Simulation summary

| Crystal | Space group | Theory | Result | measured |
|---|---|---|---|---|
| Cs2 S1 Se1 Te1 | P2₁ | HSE06 | calculated least direct gap 1.84 eV | - |
| sodium gold arsenide Na₂AuAs | Cmcm | r2SCAN+rVV10 | calculated least direct gap 0.59 eV | - |
| scandium actinium oxide ScAcO₃ | R3̄c | HSE06 | calculated least direct gap 5.74 eV | - |
| Ga4 Ge1 S4 Si1 | R3m | HSE06 | calculated least direct gap 1.32 eV | - |
| InSeBr | P3m1 | HSE06 | calculated least direct gap 2.30 eV | - |
| sodium radium phosphide NaRaP | P6₃/mmc | HSE06 | calculated least direct gap 1.42 eV | - |
| TaO(PO4) | Imm2 | HSE06 | calculated least direct gap 5.38 eV; density 5.88 g/cm³ | - |
| Hf1 S2 Se4 Zr1 | Pm | HSE06 | calculated least direct gap 1.32 eV | - |
| I2 In2 Mg1 Te3 | P3m1 | HSE06 | calculated least direct gap 1.56 eV | - |
| Br1 F6 In2 Ta1 | P3̄ | HSE06 | calculated least direct gap 2.70 eV | - |
| Ba2 O3 | P4mm | HSE06 | calculated least direct gap 3.60 eV | - |
| Cu1 Ge1 In1 Se4 | I4̄ | HSE06 | calculated least direct gap 1.62 eV | - |
| Ac1 Li2 S4 Sb1 | C2 | HSE06 | calculated least direct gap 1.97 eV; density 4.32 g/cm³; energy above competing phases 51 meV/atom | - |
| P1 Rh1 S1 | Pmn2₁ | r2SCAN | calculated least direct gap 1.20 eV | - |
| scandium fluoride ScF₃ | P3̄c1 | HSE06 | calculated least direct gap 7.63 eV | - |
| C1 O3 Pb1 | R3m | HSE06 | calculated least direct gap 4.85 eV | C1 O3 Pb1 (Pnma): band gap 4.4 eV |
| gallium aluminum fluoride GaAlF₄ | P4/mmm | HSE06 | calculated least direct gap 5.02 eV | - |
| Ba1 Co1 O6 Si2 | Pmmm | r2SCAN+U | calculated least direct gap 2.38 eV | - |
| gold sulfide Au₂S | Pn3̄m | HSE06 | calculated least direct gap 2.89 eV | - |
| Pb2MoO5 | Cc | r2SCAN | calculated least direct gap 2.42 eV | - |
| Ca3Rh(CN)3 | P63/m | HSE06 | calculated least direct gap 1.67 eV | - |
| lanthanum yttrium fluoride La₅YF₁₈ | Cm | r2SCAN | calculated least direct gap 7.07 eV | - |
| Cs2LuCuBr6 | Fm-3m | HSE06 | calculated least direct gap 4.07 eV | - |
| cesium iodide CsI₄ | P2₁/c | HSE06 | calculated least direct gap 2.51 eV | - |
| titanium chromium ruthenium arsenide TiCrRu₂As₂ | R3m | HSE06 | calculated least direct gap 1.29 eV | - |
| half-Heusler LiCdAs | F4̄3m | HSE06 | calculated least direct gap 0.69 eV | - |
| CsPdTe2 | Cmce | HSE06 | calculated least direct gap 1.31 eV | - |
| Cs3BSb2 | P21/c | HSE06 | calculated least direct gap 2.07 eV; calculated band gap with spin-orbit coupling 1.88 eV | - |
| InTeCl | Pnnm | HSE06+D3 | calculated least direct gap 2.62 eV; density 5.02 g/cm³; energy above competing phases -4 meV/atom | - |
| Br1 Cl1 Ge1 | Pnma | HSE06 | calculated least direct gap 3.35 eV | - |
| Br1 Cl4 Y1 | P2₁/m | r2SCAN+rVV10 | calculated least direct gap 1.77 eV | - |
| NaCd(SCN)3 | P63/m | r2SCAN | calculated least direct gap 4.26 eV | - |